Relaxed structures from a DFT study of Cr on Si's site at the 30° Shockley partial in Si (Fd-3m)

They can include metastable forms and reference structures, such as a clean host or a free molecule. Learned potentials proposed many of the starting structures, and made any amorphous part.

The defect in the dipole's cell (CrSi575, charge -1, net moment 3 μB), relaxed in r2SCAN:
576
Lattice="20.5541 -18.8822 0.9265 19.5229 18.8822 -0.7957 0 0 15.3992" pbc="T T T"
Si 11.991 9.032 -0.318
Si 27.57 9.816 -0.269
Si 16.5 5.888 -0.151
Si 25.386 6.668 -0.167
Si 25.363 9.017 -0.182
Si 14.228 9.822 -0.21
Si 14.248 12.193 -0.201
Si 16.553 3.532 -0.081
Si 23.232 3.526 -0.06
Si 23.176 5.88 -0.119
Si 18.726 6.667 -0.121
Si 18.706 9.024 -0.141
Si 20.93 9.806 -0.135
Si 20.938 12.162 -0.112
Si 23.158 12.948 -0.135
Si 16.493 12.961 -0.127
Si 16.547 15.321 -0.066
Si 23.193 15.304 -0.073
Si 21.024 2.739 -0.038
Si 18.792 16.109 -0.031
Si 12.382 -0.412 0.141
Si 18.925 -0.398 0.085
Si 14.554 0.389 0.07
Si 21.134 0.385 0.068
Si 12.423 -2.78 0.265
Si 25.751 -2.752 0.271
Si 28.086 -6.664 0.412
Si 10.288 -6.038 0.432
Si 10.284 -3.729 0.433
Si 30.32 -5.839 0.516
Si 30.321 -3.452 0.461
Si 8.049 -6.733 0.551
Si 5.877 -2.773 0.665
Si 32.589 -2.704 0.808
Si 5.956 -0.393 0.84
Si 3.793 0.409 0.926
Si 39.525 -0.403 1.038
Si 37.323 0.397 1.068
Si 32.79 -0.353 1.214
Si 4.063 2.764 1.155
Si 6.332 3.529 1.239
Si 6.376 5.894 1.318
Si 33.107 3.605 1.418
Si 33.127 5.943 1.471
Si 8.625 6.647 1.519
Si 28.694 6.727 1.62
Si 28.684 9.062 1.637
Si 10.875 9.84 1.583
Si 9.188 -0.625 1.714
Si 10.951 2.694 1.681
Si 30.894 2.879 1.663
Si 13.136 5.88 1.682
Si 15.355 9.033 1.728
Si 13.175 3.517 1.764
Si 26.541 3.55 1.816
Si 19.844 5.88 1.814
Si 26.5 5.902 1.755
Si 15.367 6.67 1.757
Si 22.061 6.663 1.806
Si 22.037 9.016 1.788
Si 17.588 9.811 1.779
Si 24.253 9.799 1.752
Si 24.253 12.148 1.773
Si 17.604 12.171 1.799
Si 19.835 12.953 1.82
Si 17.682 2.744 1.868
Si 24.345 2.746 1.874
Si 19.9 3.525 1.876
Si 19.885 15.311 1.885
Si 22.111 16.106 1.873
Si 15.602 -0.4 2.044
Si 22.253 -0.401 2.006
Si 28.805 -0.377 2.009
Si 11.248 0.367 2.037
Si 17.808 0.391 2.008
Si 24.446 0.391 1.988
Si 17.956 -16.12 2.079
Si 20.183 -15.324 2.067
Si 20.234 -12.966 2.143
Si 20.177 -3.538 2.12
Si 15.727 -2.754 2.13
Si 22.393 -2.755 2.131
Si 15.816 -12.162 2.196
Si 22.464 -12.181 2.163
Si 15.819 -9.813 2.225
Si 22.483 -9.821 2.196
Si 18.034 -9.029 2.19
Si 24.716 -9.042 2.246
Si 18.013 -6.676 2.18
Si 24.706 -6.68 2.229
Si 13.57 -5.907 2.241
Si 20.23 -5.892 2.173
Si 13.528 -3.553 2.192
Si 26.9 -3.528 2.235
Si 11.386 -9.067 2.345
Si 26.937 -5.892 2.309
Si 9.17 -2.885 2.325
Si 29.123 -2.706 2.321
Si 30.876 0.616 2.261
Si 29.2 -9.853 2.406
Si 11.375 -6.729 2.368
Si 31.449 -6.661 2.469
Si 6.941 -5.957 2.494
Si 6.96 -3.619 2.54
Si 33.697 -5.9 2.649
Si 33.739 -3.534 2.711
Si 7.257 0.364 2.692
Si 36.009 -2.771 2.799
Si 2.718 -0.406 2.838
Si 0.529 0.399 2.876
Si 36.282 -0.414 3.001
Si 34.114 0.388 3.059
Si 7.477 2.705 3.148
Si 34.195 2.765 3.289
Si 32.026 6.716 3.418
Si 9.748 3.432 3.536
Si 9.753 5.824 3.478
Si 29.785 6.028 3.55
Si 11.992 9.029 3.535
Si 29.793 3.719 3.558
Si 11.988 6.648 3.58
Si 14.232 9.812 3.643
Si 27.577 9.821 3.586
Si 14.32 2.737 3.732
Si 27.653 2.771 3.74
Si 16.495 5.886 3.701
Si 23.179 5.884 3.733
Si 18.722 6.666 3.731
Si 25.389 6.679 3.685
Si 18.705 9.024 3.709
Si 25.365 9.028 3.67
Si 20.93 9.807 3.716
Si 14.254 12.179 3.658
Si 20.942 12.165 3.737
Si 16.496 12.953 3.728
Si 23.165 12.95 3.713
Si 21.025 2.743 3.814
Si 16.546 3.527 3.772
Si 23.232 3.53 3.794
Si 16.55 15.312 3.796
Si 23.212 15.309 3.773
Si 18.791 16.105 3.824
Si 18.948 -0.396 3.933
Si 25.524 -0.397 3.947
Si 21.147 0.389 3.923
Si 27.698 0.404 3.909
Si 21.275 -16.117 3.982
Si 16.88 -15.316 4.03
Si 23.517 -15.323 4.013
Si 19.056 -2.75 4.035
Si 12.23 -0.428 4.048
Si 14.444 0.387 3.953
Si 16.914 -12.96 4.102
Si 23.574 -12.963 4.091
Si 19.133 -12.174 4.078
Si 19.143 -9.817 4.111
Si 21.367 -9.034 4.118
Si 21.35 -6.677 4.107
Si 16.902 -5.893 4.106
Si 23.575 -5.898 4.138
Si 16.849 -3.54 4.056
Si 23.526 -3.541 4.078
Si 12.417 -2.775 4.123
Si 25.745 -2.746 4.124
Si 25.816 -12.188 4.16
Si 12.507 -9.835 4.241
Si 25.843 -9.82 4.185
Si 14.712 -9.03 4.161
Si 14.692 -6.681 4.154
Si 28.083 -9.04 4.303
Si 28.092 -6.659 4.259
Si 10.244 -5.915 4.29
Si 10.226 -3.554 4.298
Si 30.343 -3.449 4.301
Si 8.042 -6.718 4.406
Si 30.331 -5.838 4.357
Si 5.917 -2.795 4.509
Si 32.634 -2.735 4.638
Si 6.13 -0.431 4.629
Si 3.921 0.39 4.732
Si 30.939 0.614 4.727
Si 39.516 -0.409 4.922
Si 33.003 -0.401 4.964
Si 37.335 0.396 4.968
Si 4.081 2.754 4.995
Si 6.344 3.518 5.073
Si 33.138 3.612 5.242
Si 6.384 5.887 5.159
Si 33.139 5.949 5.317
Si 30.937 2.869 5.383
Si 8.63 6.646 5.364
Si 10.875 9.844 5.432
Si 10.923 2.68 5.546
Si 13.127 5.87 5.537
Si 28.691 6.737 5.505
Si 28.683 9.069 5.503
Si 13.159 3.502 5.62
Si 26.499 5.901 5.606
Si 15.361 6.663 5.611
Si 15.353 9.027 5.584
Si 22.036 9.017 5.639
Si 17.588 9.806 5.631
Si 24.251 9.799 5.606
Si 24.247 12.147 5.629
Si 17.686 2.747 5.717
Si 24.347 2.745 5.727
Si 19.902 3.528 5.728
Si 26.544 3.548 5.663
Si 19.845 5.883 5.665
Si 22.062 6.664 5.657
Si 17.608 12.166 5.653
Si 19.838 12.952 5.671
Si 19.892 15.31 5.734
Si 22.121 16.107 5.717
Si 29.004 -0.345 5.753
Si 17.829 0.394 5.84
Si 17.959 -16.117 5.937
Si 20.184 -15.318 5.923
Si 15.634 -0.4 5.855
Si 22.249 -0.401 5.874
Si 24.444 0.391 5.863
Si 20.236 -12.96 5.996
Si 15.825 -12.156 6.042
Si 22.465 -12.173 6.016
Si 22.487 -9.813 6.047
Si 18.038 -9.026 6.041
Si 18.014 -6.673 6.034
Si 20.231 -5.891 6.026
Si 13.535 -3.556 6.041
Si 20.177 -3.536 5.973
Si 15.732 -2.754 5.973
Si 22.393 -2.754 5.984
Si 11.091 0.348 5.988
Si 15.822 -9.807 6.076
Si 24.721 -9.032 6.097
Si 24.717 -6.668 6.077
Si 13.576 -5.908 6.084
Si 26.924 -3.506 6.078
Si 11.387 -9.066 6.171
Si 11.378 -6.73 6.17
Si 26.952 -5.876 6.155
Si 29.161 -2.684 6.155
Si 29.202 -9.853 6.254
Si 31.446 -6.655 6.321
Si 9.143 -2.874 6.304
Si 6.935 -5.96 6.357
Si 6.942 -3.622 6.423
Si 33.698 -5.907 6.503
Si 33.743 -3.545 6.571
Si 2.779 -0.405 6.645
Si 7.089 0.393 6.646
Si 36.005 -2.77 6.655
Si 0.588 0.398 6.703
Si 36.222 -0.407 6.874
Si 34.042 0.415 6.925
Si 9.141 -0.622 6.958
Si 7.447 2.723 7.018
Si 34.173 2.777 7.144
Si 9.745 5.83 7.333
Si 32.031 6.718 7.265
Si 9.732 3.442 7.393
Si 29.855 3.579 7.375
Si 29.824 5.927 7.379
Si 11.983 6.653 7.432
Si 11.99 9.034 7.386
Si 27.57 9.818 7.443
Si 25.387 6.669 7.538
Si 25.363 9.018 7.521
Si 14.23 9.816 7.497
Si 14.253 12.184 7.516
Si 14.332 2.737 7.579
Si 27.673 2.772 7.577
Si 16.551 3.533 7.621
Si 23.235 3.526 7.647
Si 16.499 5.89 7.552
Si 23.177 5.88 7.585
Si 18.725 6.669 7.582
Si 18.705 9.026 7.562
Si 20.929 9.807 7.568
Si 20.936 12.164 7.592
Si 23.156 12.95 7.567
Si 16.497 12.955 7.578
Si 16.554 15.314 7.649
Si 23.191 15.306 7.63
Si 27.863 0.426 7.699
Si 21.026 2.74 7.666
Si 18.798 16.108 7.673
Si 21.287 -16.116 7.829
Si 12.379 -0.412 7.842
Si 18.927 -0.396 7.796
Si 25.649 -0.387 7.759
Si 14.55 0.389 7.773
Si 21.136 0.386 7.786
Si 16.869 -15.318 7.883
Si 23.527 -15.324 7.855
Si 23.58 -12.964 7.935
Si 19.132 -12.173 7.93
Si 16.844 -3.536 7.908
Si 23.54 -3.532 7.924
Si 19.053 -2.75 7.887
Si 16.911 -12.96 7.953
Si 25.822 -12.193 8.004
Si 19.147 -9.816 7.961
Si 25.846 -9.823 8.032
Si 14.708 -9.032 8.012
Si 21.37 -9.031 7.969
Si 14.684 -6.683 8.007
Si 21.358 -6.673 7.956
Si 16.895 -5.89 7.958
Si 23.584 -5.89 7.986
Si 12.422 -2.78 7.966
Si 25.767 -2.74 7.967
Si 12.494 -9.819 8.091
Si 28.093 -6.657 8.108
Si 10.287 -6.037 8.134
Si 10.283 -3.728 8.134
Si 28.084 -9.039 8.151
Si 30.328 -5.829 8.209
Si 30.339 -3.436 8.155
Si 8.048 -6.731 8.257
Si 5.875 -2.773 8.368
Si 32.625 -2.739 8.49
Si 5.95 -0.392 8.544
Si 3.785 0.409 8.632
Si 39.556 -0.406 8.75
Si 32.966 -0.411 8.822
Si 37.368 0.395 8.796
Si 4.062 2.764 8.856
Si 6.33 3.53 8.94
Si 6.375 5.895 9.018
Si 33.123 3.599 9.113
Si 33.136 5.938 9.166
Si 8.625 6.65 9.219
Si 30.921 2.856 9.313
Si 28.713 6.698 9.327
Si 28.692 9.041 9.34
Si 10.873 9.85 9.283
Si 9.184 -0.624 9.414
Si 10.95 2.694 9.381
Si 13.135 5.881 9.383
Si 15.354 9.034 9.436
Si 13.173 3.518 9.465
Si 26.565 3.539 9.513
Si 19.844 5.881 9.516
Si 26.512 5.892 9.452
Si 15.366 6.671 9.461
Si 22.062 6.663 9.508
Si 22.037 9.016 9.49
Si 17.587 9.812 9.483
Si 24.254 9.798 9.454
Si 24.252 12.148 9.474
Si 17.602 12.172 9.508
Si 19.833 12.955 9.525
Si 31.049 0.573 9.619
Si 17.683 2.744 9.569
Si 24.367 2.742 9.572
Si 19.901 3.526 9.578
Si 19.882 15.312 9.593
Si 22.109 16.107 9.578
Si 15.6 -0.4 9.746
Si 22.304 -0.397 9.705
Si 28.935 -0.362 9.685
Si 11.245 0.367 9.738
Si 17.805 0.391 9.712
Si 24.523 0.389 9.685
Si 17.959 -16.118 9.785
Si 20.185 -15.321 9.769
Si 20.237 -12.963 9.845
Si 20.186 -3.533 9.819
Si 15.726 -2.755 9.831
Si 22.406 -2.751 9.83
Si 15.822 -12.16 9.895
Si 22.467 -12.178 9.864
Si 15.822 -9.811 9.924
Si 22.487 -9.818 9.896
Si 18.038 -9.026 9.89
Si 24.72 -9.038 9.946
Si 18.018 -6.673 9.88
Si 24.714 -6.674 9.926
Si 13.57 -5.908 9.941
Si 20.236 -5.888 9.873
Si 13.528 -3.554 9.892
Si 26.919 -3.52 9.928
Si 11.388 -9.069 10.046
Si 26.946 -5.885 10.006
Si 9.169 -2.885 10.025
Si 29.146 -2.7 10.024
Si 29.2 -9.849 10.106
Si 11.375 -6.73 10.069
Si 31.444 -6.647 10.174
Si 6.942 -5.957 10.199
Si 6.96 -3.619 10.243
Si 33.693 -5.888 10.358
Si 33.729 -3.521 10.434
Si 7.254 0.365 10.393
Si 36.005 -2.763 10.503
Si 2.714 -0.406 10.552
Si 0.522 0.398 10.6
Si 36.285 -0.41 10.712
Si 34.105 0.362 10.773
Si 7.476 2.706 10.848
Si 34.179 2.741 10.993
Si 32.03 6.703 11.116
Si 9.747 3.434 11.236
Si 9.752 5.826 11.178
Si 29.809 5.96 11.25
Si 11.99 9.034 11.235
Si 29.852 3.63 11.287
Si 11.986 6.652 11.28
Si 14.227 9.822 11.348
Si 27.584 9.807 11.286
Si 14.319 2.736 11.431
Si 27.679 2.767 11.443
Si 16.494 5.885 11.402
Si 23.186 5.88 11.43
Si 18.721 6.666 11.431
Si 25.397 6.671 11.382
Si 18.705 9.024 11.41
Si 25.369 9.021 11.368
Si 20.929 9.807 11.416
Si 14.244 12.193 11.368
Si 20.942 12.165 11.438
Si 16.488 12.962 11.433
Si 23.165 12.951 11.414
Si 21.034 2.741 11.511
Si 16.545 3.527 11.472
Si 23.243 3.525 11.489
Si 16.536 15.322 11.504
Si 23.213 15.309 11.474
Si 18.779 16.108 11.53
Si 18.962 -0.397 11.627
Si 25.63 -0.4 11.645
Si 21.167 0.387 11.612
Si 21.271 -16.116 11.687
Si 16.861 -15.322 11.732
Si 23.514 -15.323 11.715
Si 19.059 -2.751 11.732
Si 12.228 -0.429 11.747
Si 14.441 0.386 11.652
Si 27.83 0.41 11.66
Si 16.911 -12.965 11.803
Si 23.573 -12.964 11.792
Si 19.13 -12.175 11.778
Si 19.144 -9.817 11.811
Si 21.368 -9.032 11.818
Si 21.355 -6.674 11.806
Si 16.902 -5.894 11.805
Si 23.582 -5.893 11.837
Si 16.851 -3.541 11.755
Si 23.541 -3.534 11.775
Si 12.416 -2.776 11.822
Si 25.77 -2.751 11.825
Si 25.815 -12.188 11.86
Si 12.507 -9.846 11.939
Si 25.842 -9.821 11.884
Si 14.711 -9.036 11.86
Si 14.692 -6.685 11.854
Si 28.08 -9.039 12.003
Si 28.088 -6.659 11.961
Si 10.245 -5.917 11.99
Si 10.225 -3.556 11.997
Si 30.334 -3.438 12.02
Cr 30.539 0.648 12.037
Si 8.046 -6.728 12.105
Si 30.318 -5.827 12.062
Si 5.917 -2.793 12.21
Si 32.591 -2.652 12.324
Si 6.131 -0.43 12.331
Si 3.923 0.391 12.437
Si 39.482 -0.406 12.644
Si 32.732 -0.266 12.571
Si 37.288 0.395 12.698
Si 4.081 2.755 12.696
Si 6.344 3.52 12.773
Si 33.092 3.581 12.946
Si 6.384 5.888 12.859
Si 33.128 5.923 13.016
Si 8.629 6.647 13.064
Si 10.872 9.848 13.132
Si 10.923 2.68 13.245
Si 30.926 2.738 13.176
Si 13.126 5.871 13.235
Si 28.708 6.701 13.2
Si 28.692 9.042 13.199
Si 13.159 3.502 13.318
Si 26.505 5.894 13.304
Si 15.36 6.663 13.309
Si 15.352 9.028 13.281
Si 22.038 9.015 13.336
Si 17.587 9.808 13.33
Si 24.253 9.796 13.301
Si 24.249 12.144 13.326
Si 17.688 2.744 13.413
Si 24.356 2.741 13.424
Si 19.904 3.526 13.422
Si 26.554 3.542 13.364
Si 19.847 5.881 13.361
Si 22.064 6.662 13.352
Si 17.606 12.168 13.351
Si 19.837 12.953 13.37
Si 19.89 15.311 13.432
Si 22.119 16.107 13.417
Si 15.635 -0.401 13.549
Si 17.831 0.392 13.53
Si 24.476 0.386 13.543
Si 17.943 -16.118 13.639
Si 20.172 -15.321 13.624
Si 22.271 -0.402 13.558
Si 20.23 -12.964 13.697
Si 15.813 -12.167 13.742
Si 22.46 -12.176 13.716
Si 22.483 -9.817 13.746
Si 18.034 -9.03 13.741
Si 18.013 -6.676 13.733
Si 20.231 -5.892 13.724
Si 13.535 -3.558 13.74
Si 20.18 -3.537 13.67
Si 15.732 -2.756 13.671
Si 22.398 -2.756 13.679
Si 29.061 -0.307 13.673
Si 11.092 0.348 13.687
Si 15.818 -9.816 13.775
Si 24.716 -9.037 13.797
Si 24.713 -6.674 13.779
Si 13.575 -5.912 13.783
Si 26.926 -3.517 13.788
Si 11.388 -9.074 13.869
Si 11.379 -6.736 13.869
Si 26.945 -5.883 13.859
Si 29.147 -2.669 13.882
Si 29.2 -9.851 13.953
Si 31.438 -6.65 14.021
Si 9.144 -2.875 14.003
Si 6.936 -5.961 14.052
Si 6.944 -3.623 14.12
Si 33.677 -5.866 14.201
Si 33.703 -3.488 14.26
Si 2.775 -0.405 14.347
Si 7.095 0.394 14.344
Si 35.973 -2.75 14.355
Si 0.581 0.397 14.404
Si 36.077 -0.381 14.579
Si 33.838 0.427 14.611
Si 9.144 -0.622 14.658
Si 7.449 2.724 14.717
Si 34.144 2.773 14.848
Si 9.745 5.831 15.031
Si 32.022 6.707 14.963
Si 9.733 3.442 15.092
Si 29.838 3.557 15.1
Si 29.818 5.91 15.102
Si 11.984 6.652 15.13
Si 14.333 2.736 15.276
Si 27.651 2.765 15.298
Si 27.76 0.414 15.444
Si 21.284 -16.117 15.527
Si 25.579 -0.402 15.491
Si 16.848 -15.326 15.585
Si 23.525 -15.325 15.554
Si 23.578 -12.966 15.635
Si 19.123 -12.179 15.63
Si 16.843 -3.538 15.606
Si 23.529 -3.541 15.626
Si 19.052 -2.752 15.583
Si 16.901 -12.968 15.653
Si 25.82 -12.195 15.704
Si 19.141 -9.821 15.661
Si 25.843 -9.826 15.732
Si 14.704 -9.037 15.71
Si 21.365 -9.036 15.668
Si 14.682 -6.687 15.706
Si 21.351 -6.679 15.656
Si 16.893 -5.893 15.656
Si 23.576 -5.898 15.687
Si 12.491 -9.828 15.79
Si 28.081 -9.043 15.852
